DFT results

Formula, System, Theory, Remark, Result
amorphous indium gallium zinc oxide with an atomic ratio of In:Ga:Zn = 1:2:1, "Zn atom (bonded to 4 O; 3.82 Å from the defect) at interstitial H (charge +1; as a hydroxyl; nearest metals Ga at 2.5 Å, In at 2.7 Å, In at 3.0 Å, Zn at 3.0 Å and Ga at 3.1 Å)", DFT (r2SCAN), "not checked against measurements; a learned potential made the glass; without the cell's charged background, about 0.2 eV higher per unit of positive charge; with the core hole its sign may differ", Zn 1s XPS binding energy shift (initial-state approximation) referenced to the mean of all Zn sites in the defect-free film 0.13 eV; initial-state Zn 1s core-level binding energy shift relative to the same atom in the defect-free structure 0.02 eV
amorphous form of InGaZnO4, "Zn atom (neighbours O at 1.92, 1.98 and 2.14 Å; H at 1.64 Å; nearest metal Zn at 2.72 Å; 1.64 Å from the defect) at an O vacancy with one H 4.2 Å away (charge -1; as H on metal; the missing O was bonded to 2 In, 1 Ga and 1 Zn; the metals nearest to the vacant site are In at 1.6 Å, In at 2.0 Å, Zn at 2.2 Å, Ga at 3.3 Å and Ga at 3.4 Å)", DFT (r2SCAN), "not checked against measurements; a learned potential made the glass; metals trap two of the electrons, and in HSE06 such forms are almost never as stable as charge +1; without the cell's charged background, about 0.2 eV higher per unit of positive charge; with the core hole its sign may differ", Zn 1s XPS binding energy shift (initial-state approximation) referenced to the mean of all Zn sites in the defect-free film 0.42 eV; initial-state Zn 1s core-level binding energy shift relative to the same atom in the defect-free structure 0.62 eV
amorphous Ga-Zn oxide (Ga:Zn = 2:1), "Zn atom (bonded to 4 O; 3.30 Å from the defect) at interstitial H (charge +1; as a hydroxyl; nearest metals Ga at 2.3 Å, Ga at 2.6 Å, Ga at 2.7 Å, Ga at 3.1 Å and Ga at 3.3 Å)", DFT (r2SCAN), "not checked against measurements; a learned potential made the glass; includes a lasting rearrangement of the glass; without the cell's charged background, about 0.2 eV higher per unit of positive charge; with the core hole its sign may differ", Zn 1s XPS binding energy shift (initial-state approximation) referenced to the mean of all Zn sites in the defect-free film -0.07 eV; initial-state Zn 1s core-level binding energy shift relative to the same atom in the defect-free structure 0.18 eV
amorphous In-Zn oxide (In:Zn = 1:1), "Zn atom (bonded to 3 O; to 4 O without the defect; 2.53 Å from the defect) at interstitial H (charge -1; as a hydroxyl; nearest metals Zn at 2.5 Å, In at 2.6 Å, In at 2.8 Å, Zn at 2.8 Å and In at 3.5 Å)", DFT (r2SCAN), "not checked against measurements; a learned potential made the glass; it may ionize in a larger cell; metals trap two of the electrons, and in HSE06 such forms are almost never as stable as charge +1; includes a lasting rearrangement of the glass; without the cell's charged background, about 0.2 eV higher per unit of positive charge; with the core hole its sign may differ", Zn 1s XPS binding energy shift (initial-state approximation) referenced to the mean of all Zn sites in the defect-free film 0.69 eV; initial-state Zn 1s core-level binding energy shift relative to the same atom in the defect-free structure 0.98 eV
a-In-Zn-O (cation ratio In:Zn = 1:2), "Zn atom (bonded to 4 O; to 5 O without the defect; 3.54 Å from the defect) at an O vacancy holding one H (charge +1; as H on metal; the missing O was bonded to 1 In and 3 Zn; nearest metals Zn at 1.9 Å, Zn at 2.0 Å, In at 2.3 Å, Zn at 2.6 Å and Zn at 3.4 Å)", DFT (r2SCAN), "not checked against measurements; a learned potential made the glass; without the cell's charged background, about 0.2 eV higher per unit of positive charge; with the core hole its sign may differ", Zn 1s XPS binding energy shift (initial-state approximation) referenced to the mean of all Zn sites in the defect-free film 0.52 eV; initial-state Zn 1s core-level binding energy shift relative to the same atom in the defect-free structure -0.02 eV
amorphous Ga-Zn oxide (Ga:Zn = 1:2), "Zn atom (bonded to 4 O; to 5 O without the defect; 2.70 Å from the defect) at interstitial H (charge -1; as a hydroxyl; nearest metals Zn at 2.2 Å, Zn at 2.4 Å, Zn at 2.4 Å, Zn at 2.4 Å and Zn at 2.7 Å)", DFT (r2SCAN), "not checked against measurements; a learned potential made the glass; metals trap two of the electrons, and in HSE06 such forms are almost never as stable as charge +1; includes a lasting rearrangement of the glass; without the cell's charged background, about 0.2 eV higher per unit of positive charge; with the core hole its sign may differ", Zn 1s XPS binding energy shift (initial-state approximation) referenced to the mean of all Zn sites in the defect-free film 0.29 eV; initial-state Zn 1s core-level binding energy shift relative to the same atom in the defect-free structure 0.28 eV
a-Ga-Zn-O (cation ratio Ga:Zn = 5:1), "Zn atom (bonded to 3 O; to 4 O without the defect; 2.59 Å from the defect) at an O vacancy (charge 0; the missing O was bonded to 2 Ga and 1 Zn; nearest metals Ga at 1.6 Å, Ga at 1.7 Å, Zn at 2.6 Å, Ga at 3.0 Å and Ga at 3.3 Å)", DFT (r2SCAN), not checked against measurements; a learned potential made the glass; with the core hole its sign may differ, Zn 1s XPS binding energy shift (initial-state approximation) referenced to the mean of all Zn sites in the defect-free film 0.89 eV; initial-state Zn 1s core-level binding energy shift relative to the same atom in the defect-free structure 0.62 eV
a-In-Zn-O (cation ratio In:Zn = 2:1), "Zn atom (bonded to 4 O; 3.67 Å from the defect) at an O vacancy holding one H (charge -1; as H on metal; the missing O was bonded to 2 In and 2 Zn; nearest metals Zn at 1.8 Å, In at 1.8 Å, Zn at 2.3 Å, In at 2.3 Å and Zn at 3.3 Å)", DFT (r2SCAN), "not checked against measurements; a learned potential made the glass; the structure isn't a minimum in HSE06; it may ionize in a larger cell; metals trap two of the electrons, and in HSE06 such forms are almost never as stable as charge +1; without the cell's charged background, about 0.2 eV higher per unit of positive charge; with the core hole its sign may differ", Zn 1s XPS binding energy shift (initial-state approximation) referenced to the mean of all Zn sites in the defect-free film 0.23 eV; initial-state Zn 1s core-level binding energy shift relative to the same atom in the defect-free structure -0.08 eV
amorphous indium gallium zinc oxide with an atomic ratio of In:Ga:Zn = 1:3:2, "Zn atom (bonded to 4 O; 3.67 Å from the defect) at an O vacancy with one H 2.5 Å away (charge -1; as H on metal; the missing O was bonded to 2 In, 1 Ga and 1 Zn; the metals nearest to the vacant site are In at 1.8 Å, In at 1.9 Å, Ga at 2.3 Å, Zn at 2.5 Å and Zn at 3.7 Å)", DFT (r2SCAN), "not checked against measurements; a learned potential made the glass; metals trap two of the electrons, and in HSE06 such forms are almost never as stable as charge +1; without the cell's charged background, about 0.2 eV higher per unit of positive charge; with the core hole its sign may differ", Zn 1s XPS binding energy shift (initial-state approximation) referenced to the mean of all Zn sites in the defect-free film -0.13 eV; initial-state Zn 1s core-level binding energy shift relative to the same atom in the defect-free structure -0.08 eV
a-Ga-Zn-O (cation ratio Ga:Zn = 1:5), "Zn atom (bonded to 4 O; 2.93 Å from the defect) at interstitial H (charge -1; as a hydroxyl; nearest metals Zn at 2.3 Å, Zn at 2.4 Å, Zn at 2.5 Å, Ga at 2.5 Å and Zn at 2.7 Å)", DFT (r2SCAN), "not checked against measurements; a learned potential made the glass; metals trap two of the electrons, and in HSE06 such forms are almost never as stable as charge +1; includes a lasting rearrangement of the glass; without the cell's charged background, about 0.2 eV higher per unit of positive charge; with the core hole its sign may differ", Zn 1s XPS binding energy shift (initial-state approximation) referenced to the mean of all Zn sites in the defect-free film 0.01 eV; initial-state Zn 1s core-level binding energy shift relative to the same atom in the defect-free structure -0.11 eV
amorphous In-Ga-Zn oxide (In:Ga:Zn = 3:2:1), "Zn atom (neighbours O at 1.93, 1.99, 2.01 and 2.06 Å; nearest metal Ga at 2.86 Å), defect-free, quenched sample 4", DFT (r2SCAN), not checked against measurements; a learned potential made the glass, Zn 1s XPS binding energy shift (initial-state approximation) referenced to the mean of all Zn sites in the defect-free film 0.15 eV
a-In-Zn-O (cation ratio In:Zn = 1:5), "Zn atom (bonded to 4 O; 2.40 Å from the defect) at interstitial H (charge -1; as a hydroxyl; nearest metals Zn at 2.4 Å, Zn at 2.4 Å, In at 2.6 Å, Zn at 2.7 Å and In at 2.9 Å)", DFT (r2SCAN), "not checked against measurements; a learned potential made the glass; it may ionize in a larger cell; metals trap two of the electrons, and in HSE06 such forms are almost never as stable as charge +1; without the cell's charged background, about 0.2 eV higher per unit of positive charge; with the core hole its sign may differ", Zn 1s XPS binding energy shift (initial-state approximation) referenced to the mean of all Zn sites in the defect-free film 0.12 eV; initial-state Zn 1s core-level binding energy shift relative to the same atom in the defect-free structure 0.25 eV
a-Ga-Zn-O (cation ratio Ga:Zn = 1:1), "Zn atom (neighbours O at 1.87, 1.95, 1.97 and 2.45 Å; nearest metal Zn at 2.74 Å; 2.5 Å from the defect) at an O vacancy (charge +2; the missing O was bonded to 4 Zn; nearest metals Zn at 2.3 Å, Zn at 2.5 Å, Zn at 2.7 Å, Zn at 2.7 Å and Ga at 3.3 Å)", DFT (r2SCAN), "not checked against measurements; a learned potential made the glass; without the cell's charged background, about 0.2 eV higher per unit of positive charge; with the core hole its sign may differ", Zn 1s XPS binding energy shift (initial-state approximation) referenced to the mean of all Zn sites in the defect-free film 0.90 eV; initial-state Zn 1s core-level binding energy shift relative to the same atom in the defect-free structure 0.78 eV
amorphous indium gallium zinc oxide with an atomic ratio of In:Ga:Zn = 2:1:3, "Zn atom (bonded to 4 O; 3.01 Å from the defect) at two interstitial H from a split H2 (charge 0; as one H on metal and a hydroxyl; the metals nearest to either H are Zn at 1.7 Å, Zn at 1.8 Å, Zn at 2.2 Å, In at 2.6 Å and In at 2.8 Å)", DFT (r2SCAN), not checked against measurements; a learned potential made the glass; with the core hole its sign may differ, Zn 1s XPS binding energy shift (initial-state approximation) referenced to the mean of all Zn sites in the defect-free film 0.05 eV; initial-state Zn 1s core-level binding energy shift relative to the same atom in the defect-free structure 0.04 eV
amorphous indium gallium zinc oxide with an atomic ratio of In:Ga:Zn = 1:1:2, "Zn atom (bonded to 4 O; 2.74 Å from the defect) at an O vacancy holding two H (charge 0; as two H on metals; the missing O was bonded to 2 In and 2 Zn; nearest metals Zn at 1.8 Å, In at 2.2 Å, In at 2.4 Å, Zn at 2.6 Å and Ga at 3.3 Å)", DFT (r2SCAN), not checked against measurements; a learned potential made the glass; with the core hole its sign may differ, Zn 1s XPS binding energy shift (initial-state approximation) referenced to the mean of all Zn sites in the defect-free film -0.33 eV; initial-state Zn 1s core-level binding energy shift relative to the same atom in the defect-free structure 0.22 eV
amorphous indium gallium zinc oxide with an atomic ratio of In:Ga:Zn = 5:1:6, "Zn atom (bonded to 4 O; 3.93 Å from the defect) at an O vacancy holding one H (charge -1; as H on metal; the missing O was bonded to 2 In and 1 Ga; nearest metals Ga at 1.6 Å, In at 1.7 Å, In at 2.4 Å, Zn at 3.3 Å and Zn at 3.7 Å)", DFT (r2SCAN), "not checked against measurements; a learned potential made the glass; it may ionize in a larger cell; metals trap two of the electrons, and in HSE06 such forms are almost never as stable as charge +1; without the cell's charged background, about 0.2 eV higher per unit of positive charge; with the core hole its sign may differ", Zn 1s XPS binding energy shift (initial-state approximation) referenced to the mean of all Zn sites in the defect-free film 0.02 eV; initial-state Zn 1s core-level binding energy shift relative to the same atom in the defect-free structure -0.26 eV
amorphous indium gallium zinc oxide with an atomic ratio of In:Ga:Zn = 2:1:2, "Zn atom (bonded to 4 O; 3.62 Å from the defect) at interstitial H (charge +1; as a hydroxyl; nearest metals Ga at 2.5 Å, Ga at 2.5 Å, Zn at 2.6 Å, In at 2.7 Å and In at 2.7 Å)", DFT (r2SCAN), "not checked against measurements; a learned potential made the glass; includes a lasting rearrangement of the glass; without the cell's charged background, about 0.2 eV higher per unit of positive charge; with the core hole its sign may differ", Zn 1s XPS binding energy shift (initial-state approximation) referenced to the mean of all Zn sites in the defect-free film 0.12 eV; initial-state Zn 1s core-level binding energy shift relative to the same atom in the defect-free structure -0.01 eV
amorphous In-Zn oxide (In:Zn = 1:3), "Zn atom (bonded to 4 O; 2.04 Å from the defect) at an O vacancy with one H 3.2 Å away (charge -1; as H on metal; the missing O was bonded to 4 Zn; the metals nearest to the vacant site are Zn at 1.5 Å, Zn at 1.6 Å, Zn at 2.0 Å, Zn at 2.7 Å and Zn at 3.2 Å)", DFT (r2SCAN), "not checked against measurements; a learned potential made the glass; it may ionize in a larger cell; metals trap two of the electrons, and in HSE06 such forms are almost never as stable as charge +1; without the cell's charged background, about 0.2 eV higher per unit of positive charge; with the core hole its sign may differ", Zn 1s XPS binding energy shift (initial-state approximation) referenced to the mean of all Zn sites in the defect-free film -0.30 eV; initial-state Zn 1s core-level binding energy shift relative to the same atom in the defect-free structure -0.08 eV
amorphous indium gallium zinc oxide with an atomic ratio of In:Ga:Zn = 1:3:6, "Zn atom (bonded to 4 O; 2.61 Å from the defect) at an O vacancy with one H 2.9 Å away (charge -1; as H on metal; the missing O was bonded to 1 Ga and 2 Zn; the metals nearest to the vacant site are Ga at 1.5 Å, Zn at 1.7 Å, Zn at 1.8 Å, Zn at 2.7 Å and Ga at 3.3 Å)", DFT (r2SCAN), "not checked against measurements; a learned potential made the glass; metals trap two of the electrons, and in HSE06 such forms are almost never as stable as charge +1; without the cell's charged background, about 0.2 eV higher per unit of positive charge; with the core hole its sign may differ", Zn 1s XPS binding energy shift (initial-state approximation) referenced to the mean of all Zn sites in the defect-free film -0.15 eV; initial-state Zn 1s core-level binding energy shift relative to the same atom in the defect-free structure -0.29 eV
a-In-Zn-O (cation ratio In:Zn = 5:1), "Zn atom (bonded to 5 O; 3.68 Å from the defect) at an O vacancy holding one H (charge +1; as H on metal; the missing O was bonded to 3 In; nearest metals In at 2.0 Å, In at 2.0 Å, In at 2.2 Å, Zn at 3.3 Å and In at 3.6 Å)", DFT (r2SCAN), "not checked against measurements; a learned potential made the glass; without the cell's charged background, about 0.2 eV higher per unit of positive charge; with the core hole its sign may differ", Zn 1s XPS binding energy shift (initial-state approximation) referenced to the mean of all Zn sites in the defect-free film -0.20 eV; initial-state Zn 1s core-level binding energy shift relative to the same atom in the defect-free structure 0.03 eV
amorphous indium gallium zinc oxide with an atomic ratio of In:Ga:Zn = 10:1:1, "Zn atom (bonded to 5 O; 3.36 Å from the defect) at interstitial H (charge +1; as a hydroxyl; nearest metals In at 2.5 Å, In at 2.6 Å, In at 2.6 Å, In at 2.7 Å and In at 3.2 Å)", DFT (r2SCAN), "not checked against measurements; a learned potential made the glass; without the cell's charged background, about 0.2 eV higher per unit of positive charge; with the core hole its sign may differ", Zn 1s XPS binding energy shift (initial-state approximation) referenced to the mean of all Zn sites in the defect-free film -0.15 eV; initial-state Zn 1s core-level binding energy shift relative to the same atom in the defect-free structure 0.22 eV
amorphous indium gallium zinc oxide with an atomic ratio of In:Ga:Zn = 3:1:2, "Zn atom (neighbours O at 1.96, 1.96 and 1.97 Å; H at 1.62 Å; nearest metal Ga at 2.91 Å; 1.62 Å from the defect) at an O vacancy holding two H (charge 0; as two H on metals; the missing O was bonded to 1 In and 2 Zn; nearest metals Zn at 2.0 Å, In at 2.0 Å, Zn at 2.3 Å, In at 3.2 Å and Ga at 3.5 Å)", DFT (r2SCAN), not checked against measurements; a learned potential made the glass; with the core hole its sign may differ, Zn 1s XPS binding energy shift (initial-state approximation) referenced to the mean of all Zn sites in the defect-free film 0.34 eV; initial-state Zn 1s core-level binding energy shift relative to the same atom in the defect-free structure 0.72 eV
amorphous indium gallium zinc oxide with an atomic ratio of In:Ga:Zn = 4:1:1, "Zn atom (bonded to 5 O; 2.97 Å from the defect) at interstitial H (charge -1; as H on metal; nearest metals In at 1.8 Å, In at 2.1 Å, Zn at 3.0 Å, In at 3.1 Å and In at 3.4 Å)", DFT (r2SCAN), "not checked against measurements; a learned potential made the glass; usually not the lowest form at this charge; without the cell's charged background, about 0.2 eV higher per unit of positive charge; with the core hole its sign may differ", Zn 1s XPS binding energy shift (initial-state approximation) referenced to the mean of all Zn sites in the defect-free film -0.12 eV; initial-state Zn 1s core-level binding energy shift relative to the same atom in the defect-free structure -0.06 eV